bare Ru(0001), reaction C4H9S* + H2 → BuSH + H* at a full inhibitor layer of butanethiol (bound by BuSH → C4H9S* + ½ H2; 5.7 per nm²), 1.57 nm² cell; RPBE//r2SCAN+rVV10 (remark: r2SCAN+rVV10 missed its lab check on layers' densities and losses); reaction energy before product desorption, relative to the separated reactants: 0.91 eV; reaction energy from the separated reactants to the separated products: -0.63 eV; ΔE_des (gaseous product): -1.54 eV
SiH4* → SiH3* + H* on Mo(110) already carrying 10.7 × 10¹⁴ O adatoms/cm², slab area 1.12 × 10⁻¹⁴ cm² per cell; RPBE//rev-vdW-DF2 (remark: not checked against measurements; an adsorbed state may be short-lived; it may split as it lands; the layer rearranges into a lower form than its reference; the layer rearranges into a higher form than its reference, and a lower one may exist; the layer has a lower arrangement that the search missed); ΔE of reaction with adsorbates at infinite separation: -0.77 eV